{"formula": "gaseous AuCl(NMe3)", "xc": "PBE0-D3(BJ)", "electric dipole moment [D]": 8.70, "E_HOMO [eV]": -6.82, "calculated HOMO-LUMO separation [eV]": 6.21, "ZPE [kJ mol⁻¹]": 328.0, "S°(298 K) [J/(mol K)]": 378, "harmonic wavenumber of the most intense infrared absorption [cm-1]": 3022}
{"formula": "isolated Tc⁰–Ru⁰ atom pair", "case": "lowest-energy state found, μ > 0 for Ru(δ+) polarity", "xc": "scalar-relativistic r2SCAN", "dipole moment at R = 0.7 Å [D]": 0.13, "dipole moment at R = 0.8 Å [D]": -0.97, "dipole moment at R = 0.9 Å [D]": -0.99, "dipole moment at R = 1 Å [D]": -0.82, "dipole moment at R = 1.1 Å [D]": -0.49, "dipole moment at R = 1.2 Å [D]": -0.50}
{"formula": "gaseous ZrOCl", "case": "name: chlorooxozirconium", "xc": "ωB97M-V without VV10//ωB97X-D3(BJ)", "electric dipole moment [D]": 5.29}
{"formula": "gaseous Ta(SiBrCl2)Br4", "xc": "ωB97X-D3(BJ)", "electric dipole moment [D]": 0.31}
{"formula": "gaseous CFClBr", "case": "name: bromochlorofluoromethyl radical", "xc": "ωB97M-V without VV10//ωB97X-D3(BJ)", "electric dipole moment [D]": 0.54}
{"formula": "isolated F⁰–Na⁰ atom pair", "case": "lowest-energy state found, μ > 0 for Na(δ+) polarity", "xc": "scalar-relativistic r2SCAN", "dipole moment at R = 0.8 Å [D]": -3.43, "dipole moment at R = 0.9 Å [D]": -3.70, "dipole moment at R = 1 Å [D]": -1.62, "dipole moment at R = 1.1 Å [D]": 1.80, "dipole moment at R = 1.2 Å [D]": 4.59, "dipole moment at R = 1.3 Å [D]": 5.52}
{"formula": "gaseous IrO2Br2", "case": "name: dibromodioxoiridium", "xc": "ωB97M-V without VV10//ωB97X-D3(BJ)", "electric dipole moment [D]": 0.92}
{"formula": "gaseous Ti(C5Me5)(NMe2)3", "xc": "PBE0-D3(BJ)", "electric dipole moment [D]": 0.92, "E_HOMO [eV]": -5.13, "calculated HOMO-LUMO separation [eV]": 4.41, "ZPE [kJ mol⁻¹]": 1231.6, "S°(298 K) [J/(mol K)]": 723, "harmonic wavenumber of the most intense infrared absorption [cm-1]": 2969}